Calculated properties

Q: What does r²SCAN give for CsCr5S8 (#12)?
A: The mean electron mass is 1.30 electron masses.